crystal & space group & case & functional & result \\
\hline
cubic Be₂Ta & Fd3̄m & under an applied pressure of 6 GPa & PET-OMAD-S (machine-learned potential) & lowest optical phonon frequency at Γ (imaginary shown as negative) 168.6 1/cm \\
orthorhombic AlAs₃Ga₂ & Imm2 & (001) in-plane biaxial strain of +3% & PET-OMat-S (machine-learned potential) & lowest optical phonon frequency at Γ (imaginary shown as negative) 78.27 1/cm \\
rock-salt ZrN & Fm-3m & +2.25% uniaxial strain along [001], other dimensions held & GGA-PBEsol & lowest optical phonon frequency at Γ (imaginary shown as negative) 440.0 1/cm \\
t-O₂Zr & - & uniaxially strained by +3% along [001], zero transverse strain & PET-OMat-S (machine-learned potential) & lowest optical phonon frequency at Γ (imaginary shown as negative) 77.36 1/cm \\
trigonal C₂SiTi & P3m1 & (0001) in-plane biaxial strain of -2% & PET-OMat-S (machine-learned potential) & lowest optical phonon frequency at Γ (imaginary shown as negative) 169.4 1/cm \\
B8 AlP & - & (0001) in-plane biaxial strain of +0.5% & PET-OMat-S (machine-learned potential) & lowest optical phonon frequency at Γ (imaginary shown as negative) 158.1 1/cm \\
InY2AlN4 & P-4m2 & - & MACE-MPA-0 (machine-learned potential) & lowest optical phonon frequency at Γ (imaginary shown as negative) 95.84 1/cm \\
orthorhombic CN₂Ti₃ & Immm & - & GGA-PBEsol & lowest optical phonon frequency at Γ (imaginary shown as negative) 251.6 1/cm \\
hexagonal ordered Hf₀.₅Zr₀.₅N & P6̄m2 & - & GGA-PBE & lowest optical phonon frequency at Γ (imaginary shown as negative) 146.2 1/cm \\
rhombohedral BiIn₅PSb₃ & R3m & - & PET-MAD-S 1.6 (machine-learned potential) & lowest optical phonon frequency at Γ (imaginary shown as negative) 25.51 1/cm \\
orthorhombic Co₈Fe₂MnNi & Cmm2 & - & SevenNet-l3i5 (machine-learned potential) & lowest optical phonon frequency at Γ (imaginary shown as negative) 100.3 1/cm \\
tetragonal CoFe₂MnNi₈ & P4/mmm & - & MEAM (force field) & lowest optical phonon frequency at Γ (imaginary shown as negative) 101.9 1/cm \\
CoAl3 & P4/mmm & - & PET-OMat-S (machine-learned potential) & lowest optical phonon frequency at Γ (imaginary shown as negative) 70.30 1/cm \\
tetragonal N₂ScY & I4₁/amd & - & GGA-PBEsol & lowest optical phonon frequency at Γ (imaginary shown as negative) 47.40 1/cm \\
hexagonal InN & - & (112̄0) in-plane biaxial strain of -1% & SevenNet-l3i5+D3(BJ) (machine-learned potential) & lowest optical phonon frequency at Γ (imaginary shown as negative) 84.41 1/cm \\
monoclinic MoW₂Zr & P2/m & - & GGA-PBE & lowest optical phonon frequency at Γ (imaginary shown as negative) 131.7 1/cm \\
trigonal AgAs₂LaZn & P3m1 & shear strain of +3.6% between the [11̄00] and [0001] directions & MACE-MPA-0 (machine-learned potential) & lowest optical phonon frequency at Γ (imaginary shown as negative) 59.19 1/cm \\
orthorhombic ordered Sn₀.₅Si₀.₅O₂ & Cmmm & (100) in-plane biaxial strain of -0.8% & DFT-LDA & lowest optical phonon frequency at Γ (imaginary shown as negative) 129.9 1/cm; average electronic part of the relative permittivity 3.992 \\
hexagonal AgAs & P6₃/mmc & - & PET-OMAD-S (machine-learned potential) & lowest optical phonon frequency at Γ (imaginary shown as negative) 74.26 1/cm \\
trigonal AlAs₃GaIn & P3m1 & - & PET-OMAD-S (machine-learned potential) & lowest optical phonon frequency at Γ (imaginary shown as negative) 30.18 1/cm \\
hexagonal C₂SiZr & P6₃mc & - & MACE-MPA-0 (machine-learned potential) & lowest optical phonon frequency at Γ (imaginary shown as negative) 59.02 1/cm \\
tetragonal Ge₂O₆SnZr & P4/mmm & - & SevenNet-l3i5 (machine-learned potential) & lowest optical phonon frequency at Γ (imaginary shown as negative) -294.4 1/cm \\
Cu2CdTiS4 & I-42m & -2.25% biaxial strain in the (110) plane & GGA-PBE & lowest optical phonon frequency at Γ (imaginary shown as negative) 54.67 1/cm \\
ZB InP & - & (001) in-plane biaxial strain of -0.5% & PBEsol+D3(BJ) & lowest optical phonon frequency at Γ (imaginary shown as negative) 312.0 1/cm \\